Calculated properties

CuAgAl in Pmmm / PBEsol / mean atomic volume 17 Å^3/atom
Pb₂HfTiO₆ in P4mm / r2SCAN / ΔHf -2.7 eV atom⁻¹
CdSb in Pbca, +1.5% biaxial strain in the (001) plane / PBE / strain energy Es 2.885 meV per atom / direction-averaged in-plane stress σip (positive for tension) 0.994 GPa
LiBeP in P4/nmm, +1% (001) biaxial strain / GW (G₀W₀@LDA) / calculated smallest valence-to-conduction band gap at the same k-point 2.450 eV
cubic perovskite BaTiO₃ / PET-OMat-S (machine-learned potential) / bulk modulus B 160 GPa; vs lab value: bulk modulus = 200 GPa (cubic perovskite)
Cs4SbFeO5 in Cm / PBE+U / net magnetic moment μ 0.5 Bohr magnetons per atom
TiO₂ in P6₄22, -3% (0001) biaxial strain / PBEsol / hole conductivity effective mass (directional harmonic mean) 1.814 m_e / strain energy Es 7.717 meV per atom / direction-averaged in-plane stress σip (positive for tension) -2.023 GPa; vs lab value: unstrained TiO2 (anatase, I41/amd): hole mass = 0.8 m_e (298 K)
Ag₂MnSnS₄ in I4̄2m, +2% (001) biaxial strain / revTPSS / largest atomic spin magnetic moment 4.160 μB
LuMn₄Al₈ in I4/mmm, at p = 4 GPa / r2SCAN / mean atomic volume 14 Å^3/atom
AlPS4 in I222 / HSE06 / calculated smallest valence-to-conduction band gap at the same k-point 3.741 eV
VWN₂ in Imm2, -2% [100] uniaxial strain / r2SCAN / mean atomic volume 9 Å^3/atom
Mn₂Co₅Ni in P4/mmm / PBEsol (remark: doubtful) / unit cell dimension a 2.423 angstrom / cell length c 13.90 angstrom / D_calc 9.426 g/cm³ / average nearest-neighbour interatomic distance 2.421 angstrom